First-principles data

According to r2SCAN+rVV10 with HSE06 band edges, a Fddd TiGe$_{2}$ (001)/R$\bar{3}$m Bi$_{2}$Se$_{3}$ (0001) stack (remark: this method failed a lab check: a barrier's change between two metals on one substrate) has a hole barrier height of 1.24 eV.